Simulation summary

We ran RPBE//r2SCAN+rVV10 on the reaction In* + 3 F* + H2O(g) → In vacancy + InF2(OH)(g) + HF(g) at a top In atom (originally bonded to 6 F) on InF<sub>3</sub> (01-12) surface (1.17 nm² supercell) (remark: r2SCAN+rVV10 missed its lab check on which materials etch) and found that its overall reaction energy per atom removed is 3.58 eV.
We ran r2SCAN+rVV10 on the reaction Ga* + 3 F* + 3 SiBr4(g) → GaBr3(g) + 3 SiFBr3(g) at the added Ga atom (originally bonded to 6 F) on GaF<sub>3</sub>(01-12) with a single GaF<sub>3</sub> unit added (2.01 nm² supercell) (remark: this method missed its lab check on which materials etch) and found that its overall reaction energy per atom removed is -0.21 eV.
We ran harmonic transition-state theory on optB88-vdW//rev-vdW-DF2 on the surface reaction NiCl<sub>2</sub>(ads) + Si(CH<sub>3</sub>)<sub>3</sub>(ads) → NiCl(ads) + SiCl(CH<sub>3</sub>)<sub>3</sub>(ads) on Ni(111) (remark: the same calculation in rev-vdW-DF2 missed its lab check on barriers; only an estimate, as no saddle converged) and found that its log10 of the forward rate constant in s⁻¹ (200 °C, per site at unit coverages) is -4.3, its log10 of the forward rate constant in s⁻¹ (300 °C, per site at unit coverages) is -1.5, its log10 of the forward rate constant in s⁻¹ (400 °C, per site at unit coverages) is 0.5 and its log10 of the backward rate constant in s⁻¹ (300 °C, per site at unit coverages) is 5.1.
When an O atom (neighbours Ga at 2.04 Å (which has 5 O), In at 2.19 Å (4 O), In at 2.20 Å (4 O), In at 2.21 Å (5 O); 2.54 Å from the defect) at an O vacancy with one H 2.5 Å away (charge -1; as H on metal; the missing O was bonded to 4 In; the metals nearest to the vacant site are In at 1.9 Å, In at 2.0 Å, In at 2.0 Å, In at 2.4 Å and In at 3.7 Å) in amorphous phase of In-Ga-Zn-O with 4:1:1 cation stoichiometry is calculated with LAK on r2SCAN geometries (remark: such values missed their lab check; a learned potential made the glass; the structure isn't a minimum in HSE06; it may ionize in a larger cell; metals trap two of the electrons, and in HSE06 such forms are almost never as stable as charge +1; includes a lasting rearrangement of the glass), the quadrupole coupling C_Q of ¹⁷O is -2.53 MHz and the field-gradient asymmetry η is 0.24.
When an O atom (bonded to 3 In and 1 Ga; to 2 In and 1 Ga without the defect; 3.87 Å from the defect) at interstitial H (charge +1; as a hydroxyl; nearest metals In at 2.5 Å, In at 2.6 Å, Ga at 2.6 Å, In at 3.0 Å and In at 3.3 Å) in In-Ga-O in the amorphous phase (In:Ga at. ratio 2:1) is calculated with HSE06 on r2SCAN geometries (remark: such values missed their lab check; a learned potential made the glass), the quadrupole coupling C_Q of ¹⁷O is -3.50 MHz.
When an O atom (bonded to 3 In and 1 Zn; 2.99 Å from the defect) at an O vacancy with one H 2.7 Å away (charge -1; as H on metal; the missing O was bonded to 3 In; the metals nearest to the vacant site are Ga at 1.6 Å, In at 2.1 Å, In at 2.1 Å, In at 2.2 Å and In at 3.9 Å) in amorphous In-Ga-Zn oxide (In:Ga:Zn = 10:1:1) is calculated with r²SCAN (remark: not checked against measurements; a learned potential made the glass; it may ionize in a larger cell; metals trap two of the electrons, and in HSE06 such forms are almost never as stable as charge +1; without the cell's charged background, about 0.2 eV higher per unit of positive charge; with the core hole its sign may differ), the initial-state O 1s binding-energy shift (relative to its element's mean in the defect-free film) is 0.11 eV and the initial-state O 1s binding-energy shift (relative to the same atom without the defect) is 0.11 eV.
When a pair made of Ti at the Si position and P at the Si position (TiSi–PSi) in 4H-SiC (P6<sub>3</sub>mc) (4H polytype, charge 0, spin 1/2, on the quasi-cubic site of Si and the quasi-cubic site of Si, about C1 symmetry, nucleus: Si with 4 C at 1.84 to 1.90 Å, 3.19 Å from the atom with the most spin) is calculated with HSE (remark: the isotropic part lacks core polarization), the isotropic ²⁹Si hyperfine coupling a is -32.0 MHz and the axial ²⁹Si hyperfine coupling b (A∥ = a + 2b) is -1.26 MHz.
When an O atom (neighbours Ga at 1.78 Å (which has 4 O), In at 1.97 Å (4 O); 2.92 Å from the defect) at an O vacancy (charge 0; the missing O was bonded to 2 In and 1 Ga; nearest metals In at 1.8 Å, Ga at 1.8 Å, In at 2.5 Å, Ga at 3.6 Å and Ga at 3.6 Å) in amorphous In-Ga oxide (In:Ga = 1:2) is calculated with r2SCAN with half a core hole (remark: such values missed their lab check; a learned potential made the glass), the shift of the onset of the O K-edge absorption (relative to the same atom without the defect) is -0.34 eV and the shift of the centroid of the O K-edge absorption (relative to the same atom without the defect) is 0.06 eV.
We ran PBEsol on HSE06 geometries on C on O's site next to Ti on Hf's site in monoclinic HfO2 (P21/c) (charge +1, spin 1/2, on the O site with 3 Hf at a mean 2.08 Å, about C1 symmetry, nucleus: Ti with 1 C at 1.96 Å and 6 O at 1.99 to 2.23 Å, part of the defect, 1.96 Å from the atom with the most spin) (remark: this charge is never the stable one) and found that its net spin on the atom (in its Voronoi cell) is 0.144 electrons.
When an O atom (bonded to 3 In at 2.03 to 2.07 Å) in amorphous In-Ga-Zn oxide (In:Ga:Zn = 3:2:1) (defect-free, quenched sample 4) is calculated with HSE06 on r2SCAN geometries (remark: such values missed their lab check; a learned potential made the glass), the quadrupole coupling C_Q of ¹⁷O is 5.85 MHz.
We ran RPBE//rev-vdW-DF2 on the reaction SiH3CH3* → SiH2CH3* + H* on Si-terminated Mo3Si(110) precovered with 17.7 F per nm² (1.35 nm² cell) (remark: the surface itself rearranges; the layer rearranges into a higher form than its reference, and a lower one may exist; it binds differently on the clean surface) and found that its energy of the transition state less that on the clean surface, both relative to the gas is 3.71 eV.
We ran transition-state theory with Eckart tunneling on PW6B95-D3(BJ)//ωB97X-D3(BJ) on the gas-phase reaction RuO4 + SiCl(OSiH3)3 → RuO3(OSi(OSiH3)3)Cl (second reactant: a molecular model of a chloride; surface modeled: silica) (remark: not checked against measurements) and found that its log10 of the rate constant in cm³ molecule⁻¹ s⁻¹ (100 °C, high-pressure limit) is -32.8, its log10 of the rate constant in cm³ molecule⁻¹ s⁻¹ (200 °C, high-pressure limit) is -29.1, its log10 of the rate constant in cm³ molecule⁻¹ s⁻¹ (300 °C, high-pressure limit) is -26.7 and its log10 of the rate constant in cm³ molecule⁻¹ s⁻¹ (400 °C, high-pressure limit) is -24.9.
When S on C's site near the interface of SiO2 on the polar faces of 4H-SiC (1.2 Å into the 4H-SiC from interface 1, the Si face, (0001), of 4H-SiC against SiO2, at a site bonded to 4 Si) is calculated with r²SCAN (remark: one site in one model; a metastable level in HSE06; the same calculation in HSE06 missed its lab check), the transition level above valence band of 4H-SiC (+2/+1) is 2.08 eV and the transition level above valence band of 4H-SiC (+1/0) is 2.15 eV.
We ran PBEsol on HSE06 geometries on interstitial H (charge -1; 0.1 Å into the amorphous Al2O3 from the interface at the Ga face (0001) of GaN; nearest its centre are H at 0.0 Å, Ga at 1.8 Å and Ga at 2.0 Å) in a stack of Al2O3 on GaN(0001) (remark: atoms' shifts narrowly missed their lab check; one small model of the interface; the glass has partly ordered) and found that its initial-state Al 2p binding-energy shift caused by the defect (mean over 2 atoms 3.5 Å from the defect's centre) is -0.34 eV, its initial-state O 1s binding-energy shift caused by the defect (one atom 3.5 Å from the defect's centre) is -0.30 eV and its initial-state O 1s binding-energy shift caused by the defect (one atom 3.6 Å from the defect's centre) is -0.21 eV.
We ran r2SCAN+rVV10 on tetragonal (P42/nmc) HfO2 with Mg on 6.25% of the cation sites and Mo on 6.25% of the cation sites (stress-free, one quasi-random Hf28Mg2Mo2O64 cell) (remark: this method missed its lab check; the tetragonal cell is distorted, and is tetragonal only on average) and found that its mean static permittivity (at fixed strain) is 31.2, its lowest principal static permittivity (at fixed strain) is 20.7, its middle principal static permittivity (at fixed strain) is 29.9 and its highest principal static permittivity (at fixed strain) is 43.1.
We ran r2SCAN+rVV10//rev-vdW-DF2 on the reaction Ta(CH3)3Cl2* → Ta(CH2)(CH3)2Cl2* + H* on Al-terminated Al3Ta(110) precovered with 17.9 Ta per nm² (1.4 nm² cell) (remark: the same calculation in rev-vdW-DF2 missed its lab check on clean surfaces' barriers; it may split as it lands) and found that its activation barrier from the adsorbed reactant is 0.26 eV.